r²SCAN gives Ta2Pd9Te [P4/mmm] a Ta-site Vzz of 1.54 ×10²¹ V/m², a η of the EFG at Ta of 0.00, a Ta NQCC (absolute value) of 118 MHz, a highest NQR transition frequency for Ta of 25.3 MHz, a Te-site Vzz of 2.52 ×10²¹ V/m² and a η of the EFG at Te of 0.00. r²SCAN gives Mg5ZrZn6 [Cmmm] a Zr-site Vzz of 3.13 ×10²¹ V/m², a η of the EFG at Zr of 0.29, a Zr NQCC (absolute value) of 13.3 MHz and a highest NQR transition frequency for Zr of 3.93 MHz.